With DFT-PBEsol, we obtain for the (100) SrTe<sub>3</sub> surface (space group P-42<sub>1</sub>m) (7.8 Å thin film) an electron affinity of 4.1 eV.
With vdW-DF-cx, we obtain for the (10-10) Zn<sub>3</sub>S<sub>2</sub>Te surface (space group P6<sub>3</sub>mc) (10.3 Å thin film) an electron affinity of 3.9 eV.
Calculations on an isolated sheet of WSTe with DFT-HSE06 yield an electron affinity of 3.6 eV.
With DFT-HSE06, we obtain for the (010) CuCd<sub>2</sub>GaS<sub>4</sub> surface (space group Cm) (3.9 Å thin film) an electron affinity of 3.2 eV.
With DFT-PBEsol, we obtain for the (100) Ca<sub>4</sub>BiTe<sub>2</sub>Br surface (space group I4/mmm) (9.4 Å thin film) an electron affinity of 2.8 eV.
With DFT-HSE06, we obtain for a (110) film of Tl5BiTe4 (about 9 Å thick (on the ordered crystal's own axes), with In for the outermost Tl) an electron affinity of 3.6 eV.
Calculations on an isolated sheet of Pt<sub>3</sub>TeS<sub>2</sub>Se<sub>3</sub> (space group Cm) (1 ML) with HSE06+D3(BJ) (remark: doubtful) yield an electron affinity of 4.0 eV.
Calculations on the (100) surface of Li2EuGeS4 (space group I-42m) (13.0 Å film) with DFT-HSE06 yield an electron affinity of 4.0 eV.
Calculations on the (100) surface of KInTe2 (space group I4/mcm) (17.1 Å film) with PBEsol+D3 yield an electron affinity of 4.1 eV.
With r2SCAN+D3(BJ), we obtain for the (11-20) KRhSe<sub>2</sub> surface (space group R3m) (9.6 Å thin film) an electron affinity of 3.4 eV.
Calculations on a neutral missing S atom (v<sub>S</sub>) (site 2 of 3) in a sheet of Bi<sub>5</sub>SbS<sub>3</sub>Te<sub>6</sub> (simulation box of 30 atoms) with HSE03 (remark: doubtful: the cells may differ in a second way, such as a distortion that only some of them made, so their differences needn't come from the stated change) yield an electron affinity of 4.1 eV.
Calculations on the (010) BiAs<sub>3</sub>Se<sub>6</sub> surface (space group P2<sub>1</sub>/m) (3.8 Å thin film) with DFT (LDA) yield an electron affinity of 4.2 eV.
With DFT-r2SCAN, we obtain for the (100) surface of KAgSe (space group P4/nmm) (8.9 Å film) an electron affinity of 2.5 eV.
With DFT-r2SCAN, we obtain for the (010) surface of CdHgZn2Te4 (space group Cm) (8.8 Å film) an electron affinity of 3.7 eV.
Calculations on the (001) Ca<sub>2</sub>CdSb<sub>2</sub> surface (space group Pnma) (8.7 Å thin film) with DFT-HSE06 yield an electron affinity of 2.5 eV.
With DFT-r2SCAN, we obtain for the (010) surface of MgZn3SeTe3 (space group Cm) (6.4 Å film) an electron affinity of 3.2 eV.